Simulation summary

- clean tungsten (110) surface, (cyclopentadienyl)tris(dimethylamido)hafnium adsorbed on a full inhibitor layer of butanethiol (bound by BuSH → C4H9S* + ½ H2; 6.1 per nm²), surface cell area 1.48 nm², p = 10 Pa: transition-state theory on rev-vdW-DF2//r2SCAN+rVV10 (remark: not checked against measurements; with estimated vibrations) log10 of the equilibrium fractional coverage by the intact molecule, ignoring reactions (250 °C) -11.6
- amorphous SiO₂ surface with an OH density of 4.1 nm⁻², triisobutylaluminium adsorbed on a full inhibitor layer of (dimethylamino)trimethylsilane (bound by SiMe3(NMe2) + H* → SiC3H9* + C2H7N; 2.8 per nm²), surface cell area 1.45 nm², p = 10 Pa: transition-state theory on optB88-vdW//r2SCAN+rVV10 (remark: not checked against measurements; one patch of a glass that a learned potential made; the slab has a lower form; with estimated vibrations) log10 of the equilibrium fractional coverage by the intact molecule, ignoring reactions (250 °C) -6.6
- pristine (100) surface of TiN, MoCl5 adsorbed on a full inhibitor layer of benzaldehyde (bound by benzaldehyde → benzaldehyde*; 2.2 per nm²), surface cell area 1.78 nm², p = 10 Pa: transition-state theory on optB88-vdW//r2SCAN+rVV10 (remark: not checked against measurements; with estimated vibrations) log10 of the equilibrium fractional coverage by the intact molecule, ignoring reactions (400 °C) 0.0
- clean copper (100) surface, MoCl5 adsorbed on a full inhibitor layer of butanethiol (bound by BuSH → C4H9S* + ½ H2; 5.9 per nm²), less one molecule per cell,, surface cell area 1.01 nm², p = 10 Pa: transition-state theory on rev-vdW-DF2//r2SCAN+rVV10 (remark: not checked against measurements; it binds more strongly between the inhibitors; the adsorbed precursor is ionized, so this holds only at about one per cell; the reference layer relaxed to a lower form; with estimated vibrations) log10 of the equilibrium fractional coverage by the intact molecule, ignoring reactions (400 °C) -2.5
- clean molybdenum (110) surface, MoO2Cl2 adsorbed on a full inhibitor layer of benzoic acid (bound by PhCOOH → C7H5O2* + ½ H2; 2.0 per nm²), surface cell area 1.54 nm², p = 10 Pa: transition-state theory on r2SCAN+rVV10 (remark: not checked against measurements; with estimated vibrations) log10 of the equilibrium fractional coverage by the intact molecule, ignoring reactions (400 °C) 0.0
- clean ruthenium (0001) surface, tetrakis(dimethylamido)hafnium adsorbed on a full inhibitor layer of CF3C2H4SH (bound by CF3C2H4SH → C3H4SF3* + ½ H2; 5.7 per nm²), surface cell area 1.57 nm², p = 10 Pa: transition-state theory on r2SCAN+rVV10 (remark: not checked against measurements; with estimated vibrations) log10 of the equilibrium fractional coverage by the intact molecule, ignoring reactions (250 °C) -10.9
- amorphous Al₂O₃ surface with an OH density of 7.2 nm⁻², bis(acetylacetonato)dioxomolybdenum adsorbed on a full inhibitor layer of bis(dimethylamino)dimethylsilane (bound by SiMe2(NMe2)2 + H* → SiC4H12N* + C2H7N; 1.8 per nm²), less one molecule per cell,, surface cell area 1.11 nm², p = 10 Pa: transition-state theory on ωB97M-V//r2SCAN+rVV10 (remark: not checked against measurements; crowded by its periodic images; one patch of a glass that a learned potential made; the slab has a lower form; with estimated vibrations) log10 of the equilibrium fractional coverage by the intact molecule, ignoring reactions (250 °C) 0.0
- amorphous HfO2 with 6.7 OH per nm², HfCl4 adsorbed on a full inhibitor layer of benzotriazole (bound by benzotriazole + OH* → C6H4N3* + H2O; 4.2 per nm²), less one molecule per cell,, 1.19 nm² cell, gas at 10 Pa: transition-state theory on optB88-vdW//r2SCAN+rVV10 (remark: not checked against measurements; it binds more strongly between the inhibitors; one patch of a glass that a learned potential made; rates may be too high at low temperature; with estimated vibrations) log10 of the equilibrium fractional coverage by the intact molecule, ignoring reactions (250 °C) -3.8
- a-Si₃N₄ surface bearing 4.3 NH₂ groups and 4.3 NH groups per nm², tetrakis(dimethylamido)hafnium adsorbed on a full inhibitor layer of benzoic acid (bound by PhCOOH + NH2* → C7H5O2* + NH3; 4.3 per nm²), less one molecule per cell,, surface cell area 1.16 nm², p = 10 Pa: transition-state theory on ωB97M-V//r2SCAN+rVV10 (remark: not checked against measurements; one patch of a glass that a learned potential made; the slab has a lower form; with estimated vibrations) log10 of the equilibrium fractional coverage by the intact molecule, ignoring reactions (250 °C) -8.2
- uncovered cubic TaN(100) in a distorted form, tetrakis(dimethylamido)hafnium adsorbed on a full inhibitor layer of aniline (bound by aniline → C6H6N* + ½ H2; 3.9 per nm²), less one molecule per cell,, surface cell area 1.54 nm², p = 10 Pa: transition-state theory on optB88-vdW//r2SCAN+rVV10 (remark: not checked against measurements; its electronic state is in doubt; the ideal slab's distortion is peculiar to this cell; with estimated vibrations) log10 of the equilibrium fractional coverage by the intact molecule, ignoring reactions (250 °C) -4.0
- bare Pt(111), tetrakis(dimethylamido)hafnium adsorbed on a full inhibitor layer of pyridine (bound by pyridine → C5H4N* + ½ H2; 4.2 per nm²), less one molecule per cell,, 1.67 nm² cell, gas at 10 Pa: transition-state theory on rev-vdW-DF2//r2SCAN+rVV10 (remark: not checked against measurements; with estimated vibrations) log10 of the equilibrium fractional coverage by the intact molecule, ignoring reactions (250 °C) -9.6